Computed values

Calculations on monoclinic (P21/c) HfO2 with Zr on 50% of the cation sites, with the dopants filling adjacent cation planes in turn, normal to the polar phase's c axis (stress-free, Hf16Zr16O64 cell) with r2SCAN+rVV10 (remark: not checked against measurements) yield a bulk modulus (Voigt–Reuss–Hill average) of 180 GPa and a G_VRH of 99 GPa.
Calculations on the polar Pca2₁ phase of Hf0.5Zr0.5O2 with 18.8 cat.% Lu and compensating vacancies on 4.69% of O sites (fully relaxed, single Hf13Zr13Lu6O61 SQS) with r²SCAN (remark: not checked against measurements; the polar phase is strongly distorted) yield a bulk modulus (Voigt–Reuss–Hill average) of 207 GPa and a G_VRH of 89 GPa.
Calculations on the polar Pca2₁ phase of Hf0.5Zr0.5O2 with 12.5 cat.% Nd and compensating vacancies on 3.12% of O sites (fully relaxed, single Hf14Zr14Nd4O62 SQS) with HSE (remark: not checked against measurements) yield a bulk modulus (Voigt–Reuss–Hill average) of 189 GPa and a G_VRH of 86 GPa.
With LDA, we obtain for ZrO2:(Ta,N) in the polar Pca2₁ phase, 3.12% cation-site Ta and 1.56% anion-site N (fully relaxed, single Zr31TaO63N SQS) (remark: not checked against measurements) a bulk modulus (Voigt–Reuss–Hill average) of 226 GPa and a G_VRH of 111 GPa.
With GGA-PBEsol, we obtain for polar orthorhombic (Pca21) Hf0.5Zr0.5O2 with La on 12.5% of the cation sites and compensating vacancies on 3.12% of the O sites (stress-free, one quasi-random Hf14Zr14La4O62 cell) (remark: not checked against measurements) a bulk modulus (Voigt–Reuss–Hill average) of 190 GPa and a G_VRH of 80 GPa.
With r2SCAN+rVV10, we obtain for tetragonal P42/nmc ZrO2 with Si substituting 12.5% of the cations (fully relaxed, single Zr28Si4O64 SQS) (remark: not checked against measurements; the tetragonal cell is distorted, and is tetragonal only on average) a bulk modulus (Voigt–Reuss–Hill average) of 194 GPa and a G_VRH of 51 GPa.
Calculations on Y-doped m-HfO2 (P21/c, 6.25% cation substitution, 1.56% of O sites vacant for charge compensation, dopants filling successive cation planes normal to the polar-phase c axis) (Hf30Y2O63 supercell, cell shape and volume relaxed to zero stress) with r2SCAN+rVV10 (remark: not checked against measurements) yield a bulk modulus (Voigt–Reuss–Hill average) of 197 GPa and a G_VRH of 98 GPa.
Calculations on HfO2:Ti (Pca2₁, Ti on 6.25% of cation sites) (fully relaxed, single Hf30Ti2O64 SQS) with r²SCAN (remark: not checked against measurements) yield a bulk modulus (Voigt–Reuss–Hill average) of 195 GPa and a G_VRH of 112 GPa.
With r²SCAN, we obtain for polar orthorhombic (Pca2_1) Hf0.5Zr0.5O2, Si on 6.25% of cation sites, uncompensated O vacancies on 1.56% of O sites (fully relaxed, single Hf15Zr15Si2O63 SQS) (remark: not checked against measurements; the polar phase is strongly distorted; uncertain, as one strain is very soft) a bulk modulus (Voigt–Reuss–Hill average) of 177 GPa and a G_VRH of 68 GPa.
Calculations on the polar Pca2₁ phase of ZrO2 with 6.25 cat.% Pr and compensating vacancies on 1.56% of O sites (fully relaxed, single Zr30Pr2O63 SQS) with r2SCAN+rVV10 (remark: not checked against measurements) yield a bulk modulus (Voigt–Reuss–Hill average) of 197 GPa and a G_VRH of 98 GPa.
Calculations on t-phase (P42/nmc) Hf0.5Zr0.5O2 with Mo dopants on 12.5% and compensating vacancies on 6.25% of the cation sublattice (fully relaxed, single Zr14Hf12Mo4O64 SQS) with r2SCAN+rVV10 (remark: not checked against measurements; the tetragonal cell is distorted, and is tetragonal only on average) yield a bulk modulus (Voigt–Reuss–Hill average) of 155 GPa and a G_VRH of 59 GPa.
With r2SCAN+rVV10, we obtain for P21/c ZrO2 with 6.25% of the cations replaced by Cr, charge-balanced by O vacancies at 1.56% site concentration (fully relaxed, single Zr30Cr2O63 SQS) (remark: not checked against measurements) a bulk modulus (Voigt–Reuss–Hill average) of 190 GPa and a G_VRH of 87 GPa.
With HSE, we obtain for polar o-HfO2 co-doped on the cation sublattice with Sc (12.5%) and Ta (12.5%) (fully relaxed, single Hf24Sc4Ta4O64 SQS) (remark: not checked against measurements) a bulk modulus (Voigt–Reuss–Hill average) of 204 GPa and a G_VRH of 114 GPa.
With HSE, we obtain for polar orthorhombic (Pca21) ZrO2 with Ga on 6.25% of the cation sites and Nb on 6.25% of the cation sites (stress-free, one quasi-random Zr28Ga2Nb2O64 cell) (remark: not checked against measurements) a bulk modulus (Voigt–Reuss–Hill average) of 177 GPa and a G_VRH of 94 GPa.
Calculations on polar o-Hf0.5Zr0.5O2 co-doped on the cation sublattice with Al (12.5%) and Ta (12.5%) (fully relaxed, single Hf12Zr12Al4Ta4O64 SQS) with GGA-PBEsol (remark: not checked against measurements; uncertain, as one strain is very soft) yield a bulk modulus (Voigt–Reuss–Hill average) of 101 GPa and a G_VRH of 69 GPa.
With GGA-PBEsol, we obtain for the polar Pca2₁ phase of ZrO2 with 9.38 cat.% Be and compensating vacancies on 4.69% of O sites (fully relaxed, single Zr29Be3O61 SQS) (remark: not checked against measurements; a more distorted form of the stress-free polar phase is lower) a bulk modulus (Voigt–Reuss–Hill average) of 188 GPa and a G_VRH of 80 GPa.
Calculations on polar orthorhombic (Pca21) HfO2 with Ce on 6.25% of the cation sites, with the dopants filling adjacent cation planes in turn, normal to the polar phase's c axis (stress-free, Hf30Ce2O64 cell) with r2SCAN+rVV10 (remark: not checked against measurements) yield a bulk modulus (Voigt–Reuss–Hill average) of 224 GPa and a G_VRH of 115 GPa.
With LDA, we obtain for polar orthorhombic (Pca21) Hf0.5Zr0.5O2 with Al on 6.25% of the cation sites, Ga on 6.25% of the cation sites and compensating vacancies on 3.12% of the O sites (stress-free, one quasi-random Hf14Zr14Al2Ga2O62 cell) (remark: not checked against measurements) a bulk modulus (Voigt–Reuss–Hill average) of 201 GPa and a G_VRH of 80 GPa.
Calculations on O-deficient orthorhombic Pca2_1 Hf0.25Zr0.75O2 with uncompensated vacancies on 3.12% of the O sites (fully relaxed, single Zr24Hf8O62 SQS) with r²SCAN (remark: not checked against measurements) yield a bulk modulus (Voigt–Reuss–Hill average) of 202 GPa and a G_VRH of 106 GPa.
With r2SCAN+rVV10, we obtain for monoclinic (P21/c) ZrO2 with Gd on 12.5% of the cation sites and Ta on 12.5% of the cation sites (stress-free, one quasi-random Zr24Gd4Ta4O64 cell) (remark: not checked against measurements) a bulk modulus (Voigt–Reuss–Hill average) of 149 GPa and a G_VRH of 88 GPa.
With r2SCAN+rVV10, we obtain for gallium and fluorine co-doped monoclinic Hf0.5Zr0.5O2 (P21/c) with cation-site and anion-site dopant fractions of 6.25% and 3.12% respectively (fully relaxed, single Hf15Zr15Ga2O62F2 SQS) (remark: not checked against measurements) a bulk modulus (Voigt–Reuss–Hill average) of 194 GPa and a G_VRH of 89 GPa.
Calculations on polar orthorhombic (Pca21) Hf0.5Zr0.5O2 with Al on 12.5% of the cation sites, Ce on 6.25% of the cation sites and compensating vacancies on 3.12% of the O sites (stress-free, one quasi-random Hf13Zr13Al4Ce2O62 cell) with GGA-PBEsol (remark: not checked against measurements; uncertain, as one strain is very soft) yield a bulk modulus (Voigt–Reuss–Hill average) of 179 GPa and a G_VRH of 77 GPa.
Calculations on monoclinic (P21/c) HfO2 with Ni on 9.38% of the cation sites and compensating vacancies on 4.69% of the O sites (stress-free, one quasi-random Hf29Ni3O61 cell) with r2SCAN+rVV10 (remark: not checked against measurements; an electronic state is unsure) yield a bulk modulus (Voigt–Reuss–Hill average) of 201 GPa and a G_VRH of 91 GPa.
With GGA-PBEsol, we obtain for polar orthorhombic ZrO2 doped with 6.25% Al (cation-site basis) with both compensating (1.56%) and uncompensated (1.56%) vacancies on the O sites (fully relaxed, single Zr30Al2O62 SQS) (remark: not checked against measurements; uncertain, as one strain is very soft) a bulk modulus (Voigt–Reuss–Hill average) of 191 GPa and a G_VRH of 84 GPa.